Simulation summary

DFT-r2SCAN predicts that NiPdCuGa [I-4m2, #119] has an occupation n_3d per Ni atom of 8.9, an occupied Ni 3d band center relative to the Fermi level of -1.58 eV, an occupation n_4d per Pd atom of 9.3, an occupied Pd 4d band center relative to the Fermi level of -3.74 eV, an occupation n_3d per Cu atom of 9.7 and an occupied Cu 3d band center relative to the Fermi level of -2.88 eV. DFT-r2SCAN predicts that LaFeAl [C2/m] has an occupation n_5d per La atom of 2.4, an occupied La 5d band center relative to the Fermi level of -2.02 eV, an occupation n_4f per La atom of 0.2, an occupied La 4f band center relative to the Fermi level of -1.37 eV, an occupation n_3d per Fe atom of 6.8 and an occupied Fe 3d band center relative to the Fermi level of -2.28 eV. DFT-r2SCAN gives Ba8SrMg2 [C2/m, #12] an occupation n_5p per Ba atom of 6.0 and an occupied Ba 5p band center relative to the Fermi level of -14.65 eV. DFT-r2SCAN predicts that BaBeUN3 [P21/m, #11] has an occupation n_5p per Ba atom of 5.9, a centre of gravity of the occupied Ba 5p states with respect to the top of the valence band of -13.35 eV, an occupation n_6d per U atom of 1.8, a centre of gravity of the occupied U 6d states with respect to the top of the valence band of -3.71 eV, an occupation n_5f per U atom of 2.7 and a centre of gravity of the occupied U 5f states with respect to the top of the valence band of -1.57 eV. r²SCAN+rVV10 predicts that SrPtBr4 [I-4m2, #119] has an occupation n_5d per Pt atom of 8.8, a centre of gravity of the occupied Pt 5d states with respect to the top of the valence band of -1.75 eV, an occupation n_4p per Br atom of 5.5 and a centre of gravity of the occupied Br 4p states with respect to the top of the valence band of -2.60 eV. r²SCAN+U gives KNpO2(NO3)3 [C2/c, #15] an occupation n_2p per N atom of 1.8, a centre of gravity of the occupied N 2p states with respect to the top of the valence band of -7.74 eV, an occupation n_2p per O atom of 4.4 and a centre of gravity of the occupied O 2p states with respect to the top of the valence band of -3.03 eV. DFT-r2SCAN predicts that Y6Ir5Ag [Immm, #71] has an occupation n_4d per Y atom of 2.1, an occupied Y 4d band center relative to the Fermi level of -2.76 eV, an occupation n_5d per Ir atom of 8.1, an occupied Ir 5d band center relative to the Fermi level of -2.53 eV, an occupation n_4d per Ag atom of 9.7 and an occupied Ag 4d band center relative to the Fermi level of -5.60 eV. DFT-r2SCAN predicts that Hf3Ni2Ge3 [Cmcm, #63] has an occupation n_5d per Hf atom of 3.1, an occupied Hf 5d band center relative to the Fermi level of -2.49 eV, an occupation n_3d per Ni atom of 8.9, an occupied Ni 3d band center relative to the Fermi level of -2.36 eV, an occupation n_4s per Ge atom of 1.3 and an occupied Ge 4s band center relative to the Fermi level of -9.64 eV.